Calculations on Co1 Ni2 Ru1 Si8 [R3m] (at 6 GPa) with PBEsol yield a change in volume of -3.138 %. Calculations on rock salt tin carbide with r2SCAN+D3(BJ) yield a theoretical band gap of 0.00 eV.